Computed values

formula, space group, system, method, remark, result
Ca2LaNbO6, R-3, -, WC, -, formation energy -3.2 eV per atom
Sr5Sb2OTe, "P4/mmm, No. 123", -, HSE06 hybrid DFT, -, atomic volume 33 Å³ per atom
Bi2BaO4, "C2/m, No. 12", at 6 GPa, mBEEF, -, computed band gap 2.7 eV
RhSrKF6, "P312, No. 149", -, PET-MAD-S 1.6 (machine-learned potential), -, C44 29.61 GPa; ν_H 0.357; longitudinal acoustic velocity (polycrystalline average) 4.466 km s⁻¹; v_t (polycrystal) 2.107 km s⁻¹; Debye temperature (elastic) 276.8 K
ordered Sr0.8Ba0.2S, "I4/mmm, No. 139", -, r2SCAN meta-GGA, without LO-TO splitting, highest-frequency Γ mode without LO–TO splitting 267 cm-1
ordered Ag2ZnSiSe1.5S2.5, "P1, No. 1", -, GGA-PBEsol, -, atomic volume 21 Å³ per atom
InScFr2I6, "Fm-3m, No. 225", -, GGA-PBEsol, -, "one-third of the trace of the high-frequency dielectric tensor 5.073; n_avg (long-wavelength limit, mean over directions) 2.252; n_e − n_o 0.000"
V2PtGa, P4/mmm, -, PBEsol+DMFT, -, largest screened d-shell local moment in the paramagnetic phase 0.520 Bohr magnetons; highest instantaneous on-site magnetic moment of the d electrons 1.969 Bohr magnetons; effective mass enhancement 1.498